ordered Ag₇In₀.₅Ga₀.₅ (space group Amm2) by r2SCAN → mean Bader charge (Ag) -0.04 e, mean Bader charge (In) 0.41 e, mean Bader charge (Ga) 0.15 e
BiPd₂La₂ (space group P4/mbm) by r²SCAN+rVV10 → mean Bader charge (La) 1.46 e, mean Bader charge (Pd) -1.06 e, mean Bader charge (Bi) -0.81 e
AgSb₂TeSe₃ (space group R3̄m) by r²SCAN+rVV10 → mean Bader charge (Ag) 0.33 e, mean Bader charge (Sb) 0.97 e, mean Bader charge (Te) -0.30 e, mean Bader charge (Se) -0.65 e
Sn₄Ba₅ (space group C2/m) by r2SCAN → mean Bader charge (Ba) 1.15 e, mean Bader charge (Sn) -1.44 e
C6H14Cl5MoN2O2 (space group P-1) by r²SCAN+rVV10 → mean Bader charge (N) -1.30 e, mean Bader charge (H) 0.10 e, mean Bader charge (Mo) 2.29 e, mean Bader charge (C) 0.58 e, mean Bader charge (O) -1.03 e, mean Bader charge (Cl) -0.50 e
NaBaFeH6 (space group F-43m) by r2SCAN → mean Bader charge (Na) 0.87 e, mean Bader charge (Ba) 1.46 e, mean Bader charge (Fe) 0.65 e, mean Bader charge (H) -0.50 e
NpBi₃K₃S₈ (space group R3̄m) by r²SCAN+rVV10 → mean Bader charge (K) 0.82 e, mean Bader charge (Bi) 1.39 e, mean Bader charge (Np) 2.02 e, mean Bader charge (S) -1.08 e
SnRhCa₃ (space group Fmmm) by r2SCAN → mean Bader charge (Ca) 1.27 e, mean Bader charge (Rh) -2.05 e, mean Bader charge (Sn) -1.76 e
TiMn₃P₆Te₂O₂₄ (space group R3) by r²SCAN+U → mean Bader charge (Mn) 1.62 e, mean Bader charge (Ti) 2.51 e, mean Bader charge (P) 3.87 e, mean Bader charge (Te) 2.51 e, mean Bader charge (O) -1.48 e
ZrAgZn11 (space group C2/m) by r2SCAN → mean Bader charge (Zr) 1.45 e, mean Bader charge (Ag) -0.56 e, mean Bader charge (Zn) -0.08 e
In₇MgBa₁₂ (space group R3̄) by r2SCAN → mean Bader charge (Ba) 0.86 e, mean Bader charge (Mg) 1.22 e, mean Bader charge (In) -1.66 e
CsCmSiS4 (space group Pnma) by r²SCAN+rVV10 → mean Bader charge (Cs) 0.84 e, mean Bader charge (Cm) 1.90 e, mean Bader charge (Si) 2.71 e, mean Bader charge (S) -1.36 e
Zr₇Ca₂O₁₆ (space group R3̄) by r2SCAN → mean Bader charge (Ca) 1.63 e, mean Bader charge (Zr) 2.68 e, mean Bader charge (O) -1.38 e
C₂₀H₁₅NS (space group P2₁) by r²SCAN+rVV10 → mean Bader charge (C) -0.01 e, mean Bader charge (H) 0.09 e, mean Bader charge (N) -1.32 e, mean Bader charge (S) 0.22 e
InAu₄Sb (space group Cm) by r2SCAN → mean Bader charge (Au) -0.37 e, mean Bader charge (In) 0.90 e, mean Bader charge (Sb) 0.59 e
GaZn₂La₈ (space group C2/m) by r2SCAN → mean Bader charge (La) 0.63 e, mean Bader charge (Zn) -1.63 e, mean Bader charge (Ga) -1.81 e